At the r2SCAN meta-GGA level, Mg2RuO4 (space group No. 91) shows a highest phonon frequency of 724 cm-1, a highest longitudinal phonon frequency at gamma of 724 cm-1, a mean phonon frequency of 396 cm-1, a Debye temperature of the mean phonon frequency of 760 K, a widest phonon gap of 0 cm-1 and a zero point energy of 73.7 meV/atom.

At the r2SCAN meta-GGA level, MgIrF6 (space group No. 148) shows a rms displacement at 298 K (Mg, c) of 0.088 Å, a rms displacement at 298 K (Mg, perpendicular to c) of 0.093 Å, a rms displacement at 298 K (Ir, c) of 0.075 Å, a rms displacement at 298 K (Ir, perpendicular to c) of 0.078 Å, a rms displacement at 298 K (F, c) of 0.116 Å and a rms displacement at 298 K (F, perpendicular to c) of 0.112 Å.

At the r2SCAN meta-GGA level, calcium gallate (space group No. 33) shows a mean phonon frequency (Ca) of 206 cm-1, a mean phonon frequency (Ga) of 251 cm-1 and a mean phonon frequency (O) of 453 cm-1.

According to r2SCAN meta-GGA, La2ScInO6 (space group P21/c) has a vibrational free energy (50 K) of 55 meV/atom, a vibrational free energy (100 K) of 53 meV/atom, a vibrational free energy (200 K) of 42 meV/atom, a vibrational free energy (298 K) of 23 meV/atom, a vibrational free energy (600 K) of -75 meV/atom and a vibrational free energy (1000 K) of -262 meV/atom.

According to r²SCAN with spin–orbit coupling, electrons in Ba5In4Te4S7 (space group Imm2) has a Seebeck coefficient at 900 K (doping 1e+18 per cm³) of -516 μV/K, a Seebeck coefficient at 900 K (doping 1e+19 per cm³) of -323 μV/K and a Seebeck coefficient at 900 K (doping 1e+20 per cm³) of -168 μV/K.

According to r2SCAN meta-GGA, Er2(C2O4)(HPO3)2·4H2O (space group No. 2) has a rms displacement along one axis at 298 K (Er) of 0.079 Å, a rms displacement along one axis at 298 K (H) of 0.191 Å, a rms displacement along one axis at 298 K (C) of 0.102 Å, a rms displacement along one axis at 298 K (P) of 0.086 Å and a rms displacement along one axis at 298 K (O) of 0.131 Å.

At the r²SCAN with spin–orbit coupling level, hole carriers in Cs2PtH6 (space group No. 225) shows a Seebeck coefficient at 600 K (doping 1e+18 per cm³) of 787 μV/K, a Seebeck coefficient at 600 K (doping 1e+19 per cm³) of 589 μV/K, a Seebeck coefficient at 600 K (doping 1e+20 per cm³) of 390 μV/K and a Seebeck coefficient at 600 K (doping 1e+21 per cm³) of 194 μV/K.

At the r²SCAN with spin–orbit coupling level, n-type conduction in LiErS2 (space group No. 166) shows a Seebeck coefficient at 300 K (doping 1e+18 per cm³) of -515 μV/K, a Seebeck coefficient at 300 K (doping 1e+19 per cm³) of -319 μV/K, a Seebeck coefficient at 300 K (doping 1e+20 per cm³) of -140 μV/K and a Seebeck coefficient at 300 K (doping 1e+21 per cm³) of -37 μV/K.

At the r²SCAN and r²SCAN+rVV10 level, C9H7BrCuN3O2 (space group P-1) shows a highest polar longitudinal frequency of 3249 cm-1.

According to r2SCAN meta-GGA, CeAgGe (space group No. 186) has a percent change of axes for 1 percent of volume (a) of 0.19 and a percent change of axes for 1 percent of volume (c) of 0.62.

At the r2SCAN meta-GGA level, double perovskite Sr2GdNbO6 shows a highest phonon frequency of 770 cm-1, a mean phonon frequency of 290 cm-1, a Debye temperature of the mean phonon frequency of 556 K, a widest phonon gap of 140 cm-1, a zero point energy of 53.9 meV/atom and an isochoric specific heat at 298 K of 0.396 J/(g K).

According to r²SCAN+rVV10, BaY2Te4 (space group No. 63) (temp. 600 K) has a lattice thermal conductivity of 0.65 W/(m K), an isotopically pure lattice thermal conductivity of 0.66 W/(m K), a lattice thermal conductivity in 100 nm grains of 0.60 W/(m K), a lattice thermal diffusivity of 0.56 mm²/s, an isochoric heat capacity of 1.16 MJ/(m³ K) and a heat capacity weighted anharmonic linewidth percent of frequency of 6.0.

At the HSE06 with spin–orbit coupling level, n-type conduction in YHSe (space group No. 187) shows a highest power factor over relaxation time (300 K) of 4.3 ×10¹⁰ W/(m K² s), a highest power factor over relaxation time (600 K) of 24 ×10¹⁰ W/(m K² s) and a highest power factor over relaxation time (900 K) of 65 ×10¹⁰ W/(m K² s).

According to r2SCAN meta-GGA, AuCrSe4 (space group No. 10) has a mean phonon frequency of 158 cm-1, a Debye temperature of the mean phonon frequency of 303 K, a widest phonon gap of 16 cm-1, a zero point energy of 29.4 meV/atom and an isochoric specific heat at 298 K of 0.250 J/(g K).

At the r²SCAN+U and HSE06 level, Ge2MoO6 (space group No. 15) shows a static dielectric constant of 10.8.

At the r2SCAN meta-GGA level, Lu2Cu(SO4)2(TeO3)2 (space group No. 2) shows a rms displacement at 298 K (O, a) of 0.111 Å, a rms displacement at 298 K (O, b) of 0.118 Å and a rms displacement at 298 K (O, c) of 0.120 Å.